Calculated properties

[r²SCAN+SOC] BaPdZnAl in R3m, rhombohedral, (11-20) surface plane, 4.4 Å slab: surface energy = 0.87 J/m2
[DFT-LDA] Ca3Ag2Ge4 in C2/m, monoclinic, (010) surface plane, 6.5 Å slab (remark: doubtful: it includes the strain energy of another functional's geometry): surface energy = 1.07 J/m2
[DFT (PBEsol)] TiRuIrAl in F-43m, cubic, (110) surface plane, 10.7 Å slab: surface energy = 2.86 J/m2
[EAM (force field)] Ag4Cu3 in C2/m, monoclinic, (001) surface plane, 15.1 Å slab: surface energy = 1.00 J/m2
[WC] La3AuGa2 in P4/mmm, tetragonal, (110) surface plane, 5.3 Å slab (remark: doubtful: it includes the strain energy of another functional's geometry): surface energy = 0.98 J/m2
[DFT (r2SCAN)] SrNi4Ga2 in I4/mcm, tetragonal, (101) surface plane, 7.9 Å slab: surface energy = 1.32 J/m2
[DFT (r2SCAN)] HfTi2O in Cmmm, orthorhombic, (100) surface plane, 11.4 Å slab: surface energy = 2.02 J/m2
[hybrid DFT (HSE06)] BaBiS2F in P4/nmm, tetragonal, (100) surface plane, 10.3 Å slab: surface energy = 0.50 J/m2
[DFT (r2SCAN)] BaZn2Sb2 in Pnma, (010) surface, 6.7 Å film: surface energy = 0.53 J/m2
[HISS] Mg3RhAg2 in P-3m1, trigonal, (10-10) surface plane, 11.8 Å slab (remark: doubtful: it includes the strain energy of another functional's geometry): surface energy = 1.26 J/m2
[r²SCAN+rVV10] RuNi5 in Pmmn, orthorhombic, (010) surface plane, 15.0 Å slab (remark: doubtful: it includes the strain energy of another functional's geometry): surface energy = 2.75 J/m2
[DFT (PBEsol)] Ru4AuAl5 in P4/mmm, (110) surface, 8.6 Å film: surface energy = 2.11 J/m2
[r²SCAN+SOC] CaPdCuGa in R3m, (11-20) surface, 17.1 Å film (remark: doubtful: it includes the strain energy of another functional's geometry): surface energy = 1.14 J/m2
[PET-OMat-S (machine-learned potential)] FePtNi2 in I-4m2, tetragonal, (100) surface plane, 5.4 Å slab: surface energy = 2.29 J/m2
[hybrid DFT (HSE06)] LaYPd2In4 in Amm2, orthorhombic, (010) surface plane, 6.8 Å slab (remark: doubtful: it includes the strain energy of another functional's geometry): surface energy = 1.13 J/m2
[optB88-vdW] NbRu5Si4 in P4/mmm, tetragonal, (110) surface plane, 8.2 Å slab (remark: doubtful: it includes the strain energy of another functional's geometry): surface energy = 2.03 J/m2
[PET-OMat-S (machine-learned potential)] Hf2CoNi6 in C2/m, monoclinic, (001) surface plane, 11.9 Å slab: surface energy = 2.18 J/m2
[DFT (PBEsol)] SrInN in P4/nmm, tetragonal, (100) surface plane, 9.6 Å slab: surface energy = 0.91 J/m2
[DFT (PBEsol)] La3Rh4Ga2 in C2/m, monoclinic, (010) surface plane, 4.2 Å slab: surface energy = 1.23 J/m2
[hybrid DFT (HSE06)] ferberite (FeWO4) in P2/c, (001) surface, 9.8 Å film (remark: doubtful: it includes the strain energy of another functional's geometry): surface energy = 0.84 J/m2
[PET-OMat-S (machine-learned potential)] IrNiO4 in P2/c, monoclinic, (001) surface plane, 7.5 Å slab: surface energy = 1.22 J/m2
[hybrid DFT (HSE06)] Zr3CoSi2 in Pnma, orthorhombic, (100) surface plane, 10.5 Å slab (remark: doubtful: it includes the strain energy of another functional's geometry): surface energy = 1.90 J/m2
[DFT (PBEsol)] CoNi3Al3 in Imm2, orthorhombic, (100) surface plane, 4.0 Å slab: surface energy = 2.16 J/m2
[DFT (PBEsol)] Rb2AcOsO6 in Fm-3m, cubic, (110) surface plane, 12.3 Å slab: surface energy = 0.78 J/m2
[hybrid DFT (HSE06)] CsCdAs in P4/nmm, tetragonal, (100) surface plane, 9.2 Å slab: surface energy = 0.34 J/m2
[DFT (r2SCAN)] WMoC2 in Imm2, orthorhombic, (100) surface plane, 4.3 Å slab: surface energy = 3.84 J/m2
[DFT-LDA] Zr6CN2 in P-31m, trigonal, (10-10) surface plane, 14.7 Å slab (remark: doubtful: it includes the strain energy of another functional's geometry): surface energy = 2.18 J/m2
[DFT (r2SCAN)] La4PdAg3 in P4/mmm, tetragonal, (110) surface plane, 10.6 Å slab: surface energy = 0.78 J/m2
[DFT (PBEsol)] BeHgS2 in Pmn2_1, orthorhombic, (010) surface plane, 15.3 Å slab: surface energy = 0.34 J/m2
[hybrid DFT (HSE06)] CoPt2Ni3 in Cm, monoclinic, (010) surface plane, 6.6 Å slab (remark: doubtful: it includes the strain energy of another functional's geometry): surface energy = 1.91 J/m2
[DFT (PBEsol)] InGa3PAs3 in P1, triclinic, (010) surface plane, 4.0 Å slab: surface energy = 0.53 J/m2
[DFT (PBEsol)] LaO2 in C2/m, (010) surface, 6.1 Å film: surface energy = 1.03 J/m2